{"formula": "Sr4CaAl9", "sg": "R-3m", "xc": "DFT (r2SCAN)", "elastic tensor component C11 [GPa]": 98.7, "elastic tensor component C12 [GPa]": 20.5, "elastic tensor component C13 [GPa]": 21.0, "elastic tensor component C33 [GPa]": 95.8, "elastic tensor component C44 [GPa]": 29.5, "elastic tensor component C14 [GPa]": 9.6}
{"formula": "NaCu2TeCl8", "sg": "P-1", "xc": "r2SCAN+U+rVV10", "per-atom electron population of the occupied Cu(3d) states": 9.6, "Cu 3d-band center vs. VBM (occupied states) [eV]": -2.68, "per-atom electron population of the occupied Te(5s) states": 2.0, "Te 5s-band center vs. VBM (occupied states) [eV]": -11.05, "per-atom electron population of the occupied Te(5p) states": 2.6, "per-atom electron population of the occupied Cl(3p) states": 5.5}
{"formula": "YTiSn", "sg": "P4/nmm", "case": "119Sn Mössbauer spectrum", "xc": "DFT (r2SCAN)", "Sn Mössbauer isomer shift with respect to CaSnO3 or SnO2 [mm/s]": 1.70, "Sn quadrupole splitting [mm/s]": -0.14, "tin electric field gradient (V_zz) [×10²¹ V/m²]": 1.65, "(V_xx − V_yy)/V_zz at the Sn site": 0.00}
{"formula": "NbRu6Ga5", "sg": "Cmmm", "case": "99Ru Mössbauer spectrum", "xc": "DFT (r2SCAN)", "mean isomer shift δ with respect to metallic ruthenium [mm/s]": -0.51}
{"formula": "Mn3B", "sg": "I-4", "xc": "DFT (r2SCAN)", "average volume of manganese atoms by Bader partitioning [Å³]": 10.4, "average volume of boron atoms by Bader partitioning [Å³]": 9.6}
{"formula": "Li2AgSb", "sg": "F-43m", "xc": "DFT (r2SCAN)", "nearest-neighbour bond length d(Li–Ag) [Å]": 2.86, "nearest-neighbour bond length d(Li–Sb) [Å]": 2.86}
{"formula": "Fe3Co", "sg": "P21/m", "xc": "DFT (r2SCAN)", "logarithmic derivative of the magnetic moment with respect to volume": 0.47, "bulk modulus B [GPa]": 192}
{"formula": "ordered Sr1.5Ca0.5Au3Sn2", "sg": "R-3m", "xc": "DFT (r2SCAN)", "per-atom electron population of the occupied Au(5d) states": 9.8, "Au 5d-band center vs. E_F (occupied states) [eV]": -4.52, "per-atom electron population of the occupied Sn(5s) states": 1.7, "Sn 5s-band center vs. E_F (occupied states) [eV]": -7.25, "per-atom electron population of the occupied Sn(5p) states": 3.4, "Sn 5p-band center vs. E_F (occupied states) [eV]": -2.49}